Calculated properties

Task: estimate the transition-state theory on ωB97M-V//r²SCAN+rVV10 result for the reaction OH* + toluidine → C7H8N* + H2O (toluidine = p-toluidine) on a-HfO2 slab with 6.7 surface OH per nm² (1.19 nm² cell, gas at 10 Pa) (remark: r2SCAN+rVV10 missed its lab check on sticking probabilities; one patch of a glass that a learned potential made).
Answer: log10 of the net rate per site in s⁻¹, ignoring competing reactions (150 °C) -6.3, log10 of the net rate per site in s⁻¹, ignoring competing reactions (250 °C) -2.0, log10 of the net rate per site in s⁻¹, ignoring competing reactions (350 °C) -0.8 and log10 of the net rate per site in s⁻¹, ignoring competing reactions (450 °C) -0.4